Computed values

formula  space group  case  functional  result
K2CuHgF6  I4/m, tetragonal  -  r²SCAN+U  mean Bader atomic volume of potassium 19.2 Å3; mean Bader atomic volume of copper 8.9 Å3; mean Bader atomic volume of mercury 17.9 Å3; mean Bader atomic volume of fluorine 14.7 Å3
Y3Mg3Cu2Ag  P-62m  -  DFT (r2SCAN)  imaginary dielectric function ε_2 (interband only) at 0.5 eV 104; imaginary dielectric function ε_2 (interband only) at 0.75 eV 44; imaginary dielectric function ε_2 (interband only) at 1 eV 26; imaginary dielectric function ε_2 (interband only) at 1.25 eV 19; imaginary dielectric function ε_2 (interband only) at 1.5 eV 19; imaginary dielectric function ε_2 (interband only) at 2 eV 17
LaRu2GeAs  I4mm  -  DFT (r2SCAN)  As-site V_zz 7.97 ×10²¹ V/m²; η_Q(As) 0.00; magnitude of C_Q(As) 59.9 MHz; highest As NQR frequency 30.0 MHz
YNi4Pd  F-43m, cubic  -  DFT (r2SCAN)  Curie point 277 K; mean-field ordering temperature 377 K; Θ_CW 377 K; magnon band width 603 meV
KAlPo2  I4/mcm  -  r²SCAN+rVV10  average net Bader charge per K atom 0.78 e; average net Bader charge per Al atom 1.77 e; average net Bader charge per Po atom -1.27 e
n = 2 Ruddlesden–Popper Sr3Ti2O7  -  -  DFT (r2SCAN)  effective mass of conduction electrons within the a–b plane 0.45 m_e
NiRhCuSn  F-43m, cubic  tin-119 Mössbauer spectra  DFT (r2SCAN)  Sn Mössbauer shift δ (w.r.t. CaSnO3 or SnO2) 1.30 mm/s; quadrupole splitting ΔE_Q of Sn 0.00 mm/s
TiPd9Te2  P4/mmm, tetragonal  -  DFT (r2SCAN)  imaginary dielectric function ε_2 (interband only) at 0.5 eV 82; imaginary dielectric function ε_2 (interband only) at 0.75 eV 48; imaginary dielectric function ε_2 (interband only) at 1 eV 31; imaginary dielectric function ε_2 (interband only) at 1.25 eV 24; imaginary dielectric function ε_2 (interband only) at 1.5 eV 29; imaginary dielectric function ε_2 (interband only) at 2 eV 28
Rb2ReClF5  I4mm, tetragonal  -  r²SCAN shifted to the HSE06 gap  index of refraction at 589 nm for light polarized perpendicular to the c-axis 1.54; refractive index at 589 nm for light polarized along c 1.61
CsScCl4  Pbcn, orthorhombic  -  r²SCAN+rVV10  calculated E_g 4.47 eV
EuIn4  C2/m, monoclinic  -  DFT (r2SCAN)  Eu 5d PDOS at E_F (states/eV/Eu atom) 0.35; Eu 4f PDOS at E_F (states/eV/Eu atom) 0.20; In 5s PDOS at E_F (states/eV/In atom) 0.072; In 5p PDOS at E_F (states/eV/In atom) 0.24
C9H16O5Si2  C2/c, monoclinic  -  r²SCAN+rVV10  linear pressure coefficient of E_g 191 meV/GPa; calculated dE_g/d ln V -2.32 eV; calculated logarithmic volume derivative of the minimum direct bandgap -1.86 eV; bulk modulus (K) 12.2 GPa
BaSnGe  P6_3/mmc, hexagonal  tin-119 Mössbauer spectra  DFT (r2SCAN)  Sn Mössbauer shift δ (w.r.t. CaSnO3 or SnO2) 2.11 mm/s; quadrupole splitting ΔE_Q of Sn 0.95 mm/s; Sn-site V_zz -11.5 ×10²¹ V/m²; η_Q(Sn) 0.00
GdPtP  P-6m2  -  DFT (r2SCAN)  number of electrons in occupied 3p states per P atom 3.8; P 3p-band center vs. E_F (occupied states) -4.04 eV
Ca3Ta3MoN8  R-3m, rhombohedral  -  DFT (r2SCAN)  product of resistivity and electron mean free path along the least favourable axis 64.2 ×10⁻¹⁶ Ω m²
Zr  P63/mmc  -  DFT (r2SCAN)  L* value 80; a* coordinate in CIELAB color space 0.00; CIE b* 0.00; CIELAB chroma C* 0.00
SrIn5  Cmmm, orthorhombic  -  DFT (r2SCAN)  shear modulus G 11.9 GPa; Young's modulus 32.4 GPa; ν 0.36; theoretical density 6.62 g/cm³; bulk modulus (K) 37.9 GPa; universal anisotropic index 2.3
Ba2AuBi  P4/mmm, tetragonal  -  r²SCAN+rVV10  volume per atom 35.6 Å³/atom
PdCu4  I4/m, tetragonal  -  DFT (r2SCAN)  16 component of the elastic stiffness tensor in Voigt notation -25.8 GPa
Pd4Pt4In  I4/mmm, tetragonal  -  DFT (r2SCAN)  volume per atom 15.5 Å³/atom
WRu3  I4/mmm, tetragonal  -  DFT (r2SCAN)  W-site V_zz -2.19 ×10²¹ V/m²; η_Q(W) 0.00
Ca6Ni2Cu  Immm  -  DFT (r2SCAN)  E_f 0.00 eV per atom
SnGe2Se6  C2/c, monoclinic  -  r²SCAN+rVV10  number of electrons in occupied 5s states per Sn atom 1.3; DOS-weighted average of E − E_VBM over occupied Sn 5s states -7.88 eV; number of electrons in occupied 5p states per Sn atom 2.0; number of electrons in occupied 4s states per Ge atom 1.3; DOS-weighted average of E − E_VBM over occupied Ge 4s states -9.53 eV; number of electrons in occupied 4p states per Ge atom 2.3
Fe2Pd6Al  Fmmm  -  DFT (r2SCAN)  mean Bader atomic volume of iron 10.2 Å3; mean Bader atomic volume of palladium 17.2 Å3; mean Bader atomic volume of aluminum 5.7 Å3
Sr2RhRuO8  P1, triclinic  -  DFT (r2SCAN)  number of electrons in occupied 4d states per Rh atom 6.7; DOS-weighted average of E − E_VBM over occupied Rh 4d states -3.93 eV; number of electrons in occupied 4d states per Ru atom 5.3; DOS-weighted average of E − E_VBM over occupied Ru 4d states -5.45 eV; number of electrons in occupied 2p states per O atom 4.8; DOS-weighted average of E − E_VBM over occupied O 2p states -2.75 eV
Y2Cu4Ga3Ge  P-4m2, tetragonal  -  DFT (r2SCAN)  ħω_p (intraband, unscreened) 5.57 eV; smallest principal value of unscreened ħω_p 4.86 eV; energy of the lowest-lying plasmon 14.19 eV; Q_LSP (−ε′/ε″) at 633 nm 0.64; absorptance averaged over the solar spectrum in the opaque limit 36 %; luminous transmittance T_lum for a 10 nm thin film 33 %
Au5In4Sn  I4/m, tetragonal  -  DFT (r2SCAN)  In-site V_zz -1.59 ×10²¹ V/m²; η_Q(In) 0.60; magnitude of C_Q(In) 29.7 MHz; highest In NQR frequency 4.80 MHz
C8H6CaO5  P2_1/c, monoclinic  -  r²SCAN+rVV10 shifted to the HSE06 gap  absorption threshold for vertical transitions at α = 1 μm⁻¹ 4.87 eV; calculated absorption threshold measured from the band-gap energy 0.03 eV; absorption threshold for vertical transitions at α = 10 μm⁻¹ 4.87 eV; direct absorption coefficient at 589 nm 0.00 per μm; theoretical maximum power conversion efficiency of a 0.5 μm thick solar cell from direct absorption 0.0 %
Li3AuHg2In3  P-62m, hexagonal  -  DFT (r2SCAN)  electronic density of states N(E_F) with SO coupling 0.35 per eV per atom
Sc2PdGe  P21/m  -  DFT (r2SCAN)  product of resistivity and electron mean free path along the least favourable axis 182 ×10⁻¹⁶ Ω m²
SrMgGaAl2  Imm2  -  DFT (r2SCAN)  mean Bader atomic volume of strontium 20.1 Å3; mean Bader atomic volume of magnesium 7.5 Å3; mean Bader atomic volume of gallium 35.3 Å3; mean Bader atomic volume of aluminum 25.6 Å3
Tb2OsB6  Pbam, orthorhombic  -  DFT (r2SCAN)  reflectivity (450 nm) 44 %; reflectivity (550 nm) 44 %; reflectivity (633 nm) 44 %; reflectivity (650 nm) 44 %